DFT results

According to DFT (r2SCAN), Ge impurity in the Si(001) surface at Br chemical potential Δμ = −0.7 eV has a surface energy (E_surf) of 1.05 J/m^2, a critical Δμ for surface clearing of -1.07 eV and a chemical-potential margin to the nearest phase boundary of 0.36 eV. At the DFT (r2SCAN) level, Si-containing Ge(001) at +1.5% strain in equilibrium with a reservoir of I at Δμ = −0.4 eV shows a surface energy (E_surf) of 0.687 J/m^2, a mean surface stress ⟨f⟩ of -0.369 N/m, a chemical-potential margin to the nearest phase boundary of 0.32 eV and an energy change on segregation of -0.103 eV.